{"compound": "AuSc2YN", "space_group": "P4/mmm", "method": "r2SCAN", "reflectivity for light of wavelength 450 nm [%]": 39, "reflectivity for light of wavelength 550 nm [%]": 42, "reflectivity for light of wavelength 633 nm [%]": 41, "reflectivity for light of wavelength 650 nm [%]": 41}
{"compound": "Pt5Y4Ca", "space_group": "P4/mmm", "method": "r2SCAN", "reflectivity for light of wavelength 450 nm [%]": 38, "reflectivity for light of wavelength 550 nm [%]": 54, "reflectivity for light of wavelength 633 nm [%]": 58, "reflectivity for light of wavelength 650 nm [%]": 58}
{"compound": "Pd3Pb2Se2", "space_group": "R-3m", "method": "r2SCAN", "reflectivity for light of wavelength 450 nm [%]": 48, "reflectivity for light of wavelength 550 nm [%]": 48, "reflectivity for light of wavelength 633 nm [%]": 47, "reflectivity for light of wavelength 650 nm [%]": 47}
{"compound": "RhSc4Ge8", "space_group": "Pmm2", "method": "r2SCAN", "reflectivity for light of wavelength 450 nm [%]": 53, "reflectivity for light of wavelength 550 nm [%]": 54, "reflectivity for light of wavelength 633 nm [%]": 53, "reflectivity for light of wavelength 650 nm [%]": 53}
{"compound": "NbVGeC", "space_group": "P-3m1", "method": "r2SCAN", "reflectivity for light of wavelength 450 nm [%]": 46, "reflectivity for light of wavelength 550 nm [%]": 49, "reflectivity for light of wavelength 633 nm [%]": 53, "reflectivity for light of wavelength 650 nm [%]": 53}
{"compound": "Zn10AuPt4", "space_group": "R-3m", "method": "r2SCAN", "reflectivity for light of wavelength 450 nm [%]": 66, "reflectivity for light of wavelength 550 nm [%]": 75, "reflectivity for light of wavelength 633 nm [%]": 79, "reflectivity for light of wavelength 650 nm [%]": 80}
{"compound": "LaMgAg2Al", "space_group": "I-4m2", "method": "r2SCAN", "reflectivity for light of wavelength 450 nm [%]": 52, "reflectivity for light of wavelength 550 nm [%]": 58, "reflectivity for light of wavelength 633 nm [%]": 64, "reflectivity for light of wavelength 650 nm [%]": 65}
{"compound": "Sc4Au5Zn", "space_group": "P4/mmm", "method": "r2SCAN", "reflectivity for light of wavelength 450 nm [%]": 38, "reflectivity for light of wavelength 550 nm [%]": 51, "reflectivity for light of wavelength 633 nm [%]": 51, "reflectivity for light of wavelength 650 nm [%]": 52}
{"compound": "FeCrAs", "space_group": "F-43m", "method": "r2SCAN", "reflectivity for light of wavelength 450 nm [%]": 49, "reflectivity for light of wavelength 550 nm [%]": 41, "reflectivity for light of wavelength 633 nm [%]": 48, "reflectivity for light of wavelength 650 nm [%]": 47}
{"compound": "Y4MgAg2Au", "space_group": "R-3m", "method": "r2SCAN", "reflectivity for light of wavelength 450 nm [%]": 43, "reflectivity for light of wavelength 550 nm [%]": 46, "reflectivity for light of wavelength 633 nm [%]": 49, "reflectivity for light of wavelength 650 nm [%]": 50}
{"compound": "InY2Te4", "space_group": "Fd-3m", "method": "r2SCAN+rVV10", "reflectivity for light of wavelength 450 nm [%]": 40, "reflectivity for light of wavelength 550 nm [%]": 32, "reflectivity for light of wavelength 633 nm [%]": 27, "reflectivity for light of wavelength 650 nm [%]": 26}
{"compound": "Sc2C", "space_group": "P-31m", "method": "r2SCAN", "reflectivity for light of wavelength 450 nm [%]": 34, "reflectivity for light of wavelength 550 nm [%]": 40, "reflectivity for light of wavelength 633 nm [%]": 50, "reflectivity for light of wavelength 650 nm [%]": 51}
{"compound": "Bi4Pt2Rh", "space_group": "C2/m", "method": "r2SCAN", "reflectivity for light of wavelength 450 nm [%]": 57, "reflectivity for light of wavelength 550 nm [%]": 60, "reflectivity for light of wavelength 633 nm [%]": 62, "reflectivity for light of wavelength 650 nm [%]": 63}
{"compound": "PdBa2P", "space_group": "P21/m", "method": "r2SCAN+rVV10", "reflectivity for light of wavelength 450 nm [%]": 37, "reflectivity for light of wavelength 550 nm [%]": 35, "reflectivity for light of wavelength 633 nm [%]": 39, "reflectivity for light of wavelength 650 nm [%]": 39}
{"compound": "WV2", "space_group": "P-3m1", "method": "r2SCAN", "reflectivity for light of wavelength 450 nm [%]": 55, "reflectivity for light of wavelength 550 nm [%]": 56, "reflectivity for light of wavelength 633 nm [%]": 56, "reflectivity for light of wavelength 650 nm [%]": 56}
{"compound": "GaPtTi2", "space_group": "P4/mmm", "method": "r2SCAN", "reflectivity for light of wavelength 450 nm [%]": 45, "reflectivity for light of wavelength 550 nm [%]": 52, "reflectivity for light of wavelength 633 nm [%]": 54, "reflectivity for light of wavelength 650 nm [%]": 55}
{"compound": "SnPt6Ba2Ge", "space_group": "C2/m", "method": "r2SCAN", "reflectivity for light of wavelength 450 nm [%]": 54, "reflectivity for light of wavelength 550 nm [%]": 54, "reflectivity for light of wavelength 633 nm [%]": 54, "reflectivity for light of wavelength 650 nm [%]": 54}
{"compound": "SrCa2Al4", "space_group": "Immm", "method": "r2SCAN", "reflectivity for light of wavelength 450 nm [%]": 49, "reflectivity for light of wavelength 550 nm [%]": 57, "reflectivity for light of wavelength 633 nm [%]": 64, "reflectivity for light of wavelength 650 nm [%]": 63}
{"compound": "Rh6ZnIn5", "space_group": "Cmmm", "method": "r2SCAN", "reflectivity for light of wavelength 450 nm [%]": 45, "reflectivity for light of wavelength 550 nm [%]": 51, "reflectivity for light of wavelength 633 nm [%]": 53, "reflectivity for light of wavelength 650 nm [%]": 53}
{"compound": "Sn2Pd8Sc", "space_group": "Immm", "method": "r2SCAN", "reflectivity for light of wavelength 450 nm [%]": 56, "reflectivity for light of wavelength 550 nm [%]": 54, "reflectivity for light of wavelength 633 nm [%]": 58, "reflectivity for light of wavelength 650 nm [%]": 59}
{"compound": "Sr2MgIn", "space_group": "P4/mmm", "method": "r2SCAN", "reflectivity for light of wavelength 450 nm [%]": 62, "reflectivity for light of wavelength 550 nm [%]": 64, "reflectivity for light of wavelength 633 nm [%]": 59, "reflectivity for light of wavelength 650 nm [%]": 59}
{"compound": "Sr6Sn2Ge", "space_group": "P-62m", "method": "r2SCAN", "reflectivity for light of wavelength 450 nm [%]": 38, "reflectivity for light of wavelength 550 nm [%]": 53, "reflectivity for light of wavelength 633 nm [%]": 52, "reflectivity for light of wavelength 650 nm [%]": 53}
{"compound": "Sr2Nb5O9", "space_group": "P4/mmm", "method": "r2SCAN", "reflectivity for light of wavelength 450 nm [%]": 25, "reflectivity for light of wavelength 550 nm [%]": 36, "reflectivity for light of wavelength 633 nm [%]": 32, "reflectivity for light of wavelength 650 nm [%]": 31}
{"compound": "Zn4Cu4Ni", "space_group": "I4/mmm", "method": "r2SCAN", "reflectivity for light of wavelength 450 nm [%]": 52, "reflectivity for light of wavelength 550 nm [%]": 68, "reflectivity for light of wavelength 633 nm [%]": 73, "reflectivity for light of wavelength 650 nm [%]": 73}